DFT results

1. yttrium aluminum nitride YAl7N8 (Cm), interstitial N (N_i), in the growth that favours it most: r²SCAN with HSE06 band edges E_f(q = +3, EF = E_VBM) 1.09 eV, E_f(q = +2, EF = E_VBM) 1.11 eV
2. tetragonal scheelite LuNbO4, interstitial Nb (Nb_i), in the growth that favours it most: r²SCAN with HSE06 band edges (remark: further charges may be stable) E_f(q = -1, EF = E_VBM) 8.19 eV